{"compound": "interstitial O2 in an amorphous In–Ga–Zn oxide with atomic ratio In:Ga:Zn = 2:1:1", "system": "void-adjacent site where it sits as triplet O2 in charge state 0, one O not bonded to any metal, the other bonded to Zn at 2.49 Å", "method": "DD-PBE0", "remark": "a learned potential made the glass; not checked against measurements, and a related check on crystals missed; one site in one model", "transition level below conduction band (0/-2) [eV]": 0.79, "transition level below conduction band (0/-1) [eV]": 0.99, "transition level below conduction band (-1/-2) [eV]": 0.59}
{"compound": "interstitial O in non-crystalline In-Zn oxide of metal ratio In:Zn = 5:1", "system": "at a site where it relaxes in charge state 0 to a peroxide ion, with O–In bonds of 2.19, 2.20 and 2.64 Å on one O and 2.13 and 2.29 Å on the other", "method": "HSE06", "remark": "a learned potential made the glass; not checked against measurements, and a related check on crystals missed; a single hole may be bound too weakly; one site in one model; includes a lasting rearrangement of the glass", "transition level below conduction band (0/-1) [eV]": -0.10, "transition level above valence band (0/-1) [eV]": 2.01}
{"compound": "interstitial O2 in an amorphous In–Ga–Zn oxide with atomic ratio In:Ga:Zn = 2:3:1", "system": "site: beside a void, species at charge 0: triplet O2, metal bonds: In at 2.56 Å for one O, none for the other O", "method": "r2SCAN", "remark": "a learned potential made the glass; not checked against measurements, and a related check on crystals missed; one site in one model", "transition level below conduction band (0/-2) [eV]": 0.43, "transition level below conduction band (0/-1) [eV]": 0.33, "transition level below conduction band (-1/-2) [eV]": 0.53}
{"compound": "interstitial O in non-crystalline Ga-Zn oxide of metal ratio Ga:Zn = 1:1", "system": "at a site where it rests at charge 0 as a peroxide ion, with O bonded to Zn at 1.99 Å, Ga at 2.01 Å, and O bonded to Ga at 1.89 Å", "method": "DD-PBE0", "remark": "a learned potential made the glass; not checked against measurements, and a related check on crystals missed; one site in one model; includes a lasting rearrangement of the glass", "transition level below conduction band (0/-2) [eV]": 1.85, "transition level above valence band (0/-2) [eV]": 2.34}
{"compound": "oxygen vacancy in amorphous indium–gallium–zinc oxide (In:Ga:Zn atomic ratio 10:1:1)", "system": "structure 6, 177 atoms per cell", "method": "HSE06", "remark": "a learned potential made the glass; not checked against measurements; the RPA puts such levels lower in energy; corrected for the glass's own relaxation", "transition level below conduction band (+2/0, between each charge's most stable site) [eV]": -0.52}
{"compound": "fluorine incorporated in place of oxygen in an amorphous In-Ga-O network (In-to-Ga ratio of 2 to 1)", "system": "at an O site with original In–O bond lengths of 2.16, 2.17, 2.25 and 2.30 Å", "method": "HSE06 (relaxed in HSE06)", "remark": "a learned potential made the glass; not checked against measurements; one site in one model; may include the glass's own relaxation; includes a lasting rearrangement of the glass", "transition level below conduction band (+1/-1) [eV]": -1.32}
{"compound": "a-InGaZnO (In:Ga:Zn = 2:2:1) with one O atom replaced by F", "system": "parent site O, CN = 3: Ga (1.86 Å), In (2.09 Å), In (2.23 Å)", "method": "r2SCAN", "remark": "a learned potential made the glass; not checked against measurements; one site in one model; in a larger cell the conduction band may take its electrons", "transition level below conduction band (+1/-1) [eV]": -0.92}
{"compound": "N on O's site in amorphous In-Ga-Zn oxide (In:Ga:Zn = 1:4:1)", "system": "at an O site originally bonded to Ga at 1.87 Å, Ga at 2.10 Å, In at 2.18 Å", "method": "HISS", "remark": "a learned potential made the glass; not checked against measurements, and a related check on crystals missed; one site in one model", "transition level below conduction band (+1/-1) [eV]": 1.25, "transition level above valence band (+1/-1) [eV]": 2.56}
{"compound": "O interstitial in amorphous InGaZnO4 (cooling rate 270 K/ps)", "system": "at a site where it rests at charge 0 as a peroxide ion, with O bonded to Ga at 1.98 Å, Ga at 2.12 Å, and O bonded to In at 2.09 Å, In at 2.22 Å", "method": "HSE06 (relaxed in HSE06)", "remark": "a learned potential made the glass; not checked against measurements, and a related check on crystals missed; the RPA puts such levels lower in energy; one site in one model", "transition level below conduction band (0/-2) [eV]": 1.29}
{"compound": "self-trapped-hole peroxide center with net charge +2 in amorphous In-Ga mixed oxide ([In]:[Ga] = 1:5)", "system": "located within a few Å of an O atom contributing to the VBM, whose bonds were originally 1.82 and 2.07 Å to Ga and 2.08 Å to In", "method": "HSE06", "remark": "a learned potential made the glass; not checked against measurements, and a related check on crystals missed; one site in one model", "transition level below conduction band (+2/0) [eV]": 2.33, "transition level above valence band (+2/0) [eV]": 0.86}
{"compound": "fluorine incorporated in place of oxygen in an amorphous In-Ga-O network (In-to-Ga ratio of 3 to 1)", "system": "original O-site coordination: 1 Ga + 3 In at 1.95, 2.14, 2.26 and 2.45 Å, respectively", "method": "HSE06 (relaxed in HSE06)", "remark": "a learned potential made the glass; not checked against measurements; one site in one model; includes a lasting rearrangement of the glass", "transition level below conduction band (+1/-1) [eV]": -1.62}
{"compound": "fluorine incorporated in place of oxygen in an amorphous In-Ga-O network (In-to-Ga ratio of 1 to 2)", "system": "O site, d(O–Ga) = 1.93, 1.95, 1.97 Å and d(O–In) = 2.15 Å in the defect-free cell", "method": "HSE06 (relaxed in HSE06)", "remark": "a learned potential made the glass; not checked against measurements; one site in one model; may include the glass's own relaxation; the ion has left its site, so it's more like an interstitial near a neutral vacancy", "transition level below conduction band (+1/-1) [eV]": -0.54}
{"compound": "interstitial H in non-crystalline In-Zn oxide of metal ratio In:Zn = 1:2", "system": "structure 4, 156 atoms per cell", "method": "r2SCAN", "remark": "a learned potential made the glass; not checked against measurements; the RPA puts such levels lower in energy", "transition level below conduction band (+1/-1, between each charge's most stable site, counting only the hydride at -1) [eV]": -1.25}
{"compound": "nitrogen incorporated in place of oxygen in an amorphous In-Zn-O network (In-to-Zn ratio of 1 to 3)", "system": "O site, d(O–Zn) = 1.97, 1.99, 2.06 Å and d(O–In) = 2.22 Å in the defect-free cell", "method": "HISS", "remark": "a learned potential made the glass; not checked against measurements, and a related check on crystals missed; one site in one model", "transition level below conduction band (+1/-1) [eV]": 1.21, "transition level above valence band (+1/-1) [eV]": 1.83}
{"compound": "nitrogen incorporated in place of oxygen in an amorphous Ga-Zn-O network (Ga-to-Zn ratio of 1 to 5)", "system": "at an O site with original Zn–O bond lengths of 1.90, 1.95, 1.99 and 2.06 Å", "method": "r2SCAN", "remark": "a learned potential made the glass; not checked against measurements, and a related check on crystals missed; a single hole may be bound too weakly; one site in one model", "transition level below conduction band (0/-1) [eV]": 0.60, "transition level above valence band (0/-1) [eV]": 0.70}
{"compound": "a-InGaZnO (In:Ga:Zn = 4:2:3) with one O atom replaced by N", "system": "parent site O, CN = 3: Ga (1.85 Å), In (2.09 Å), In (2.14 Å)", "method": "HSE06", "remark": "a learned potential made the glass; not checked against measurements, and a related check on crystals missed; a single hole may be bound too weakly; one site in one model; includes a lasting rearrangement of the glass", "transition level below conduction band (0/-1) [eV]": 0.38, "transition level above valence band (0/-1) [eV]": 1.83}